Computed values

We ran evGW@r2SCAN on Ti5Pt3Ni2Ge5 in C2 (pressure: 10 GPa) and found that its theoretical E_g is 1.04 eV.
When Ag (phase not stated) at ambient pressure is measured, the band gap is 0 eV (a metal, no gap). When body-centered cubic Ag (pressure: 10 GPa) is calculated with r2SCAN, the theoretical E_g is 0.00 eV.
When CsMnBr3 in P6_3/mmc ((0001)-plane biaxial strain: +1%) is calculated with PBEsol+U (remark: not the ground state), the theoretical E_g is 3.03 eV.
We ran PBE0 on Lu3In3Se2S4 in P1 and found that its theoretical E_g is 1.82 eV.
When PbHgSSe in P3m1 is calculated with evGW@r2SCAN, the theoretical E_g is 1.05 eV.
When C4O2S4 in P2_1/c is calculated with HSE06+D3, the theoretical E_g is 3.55 eV.
We ran HSE12s on Fe7Ni in I4/mmm and found that its theoretical E_g is 0.00 eV.
We ran mBEEF on Sc3Si in Pm-3m and found that its theoretical E_g is 0.00 eV.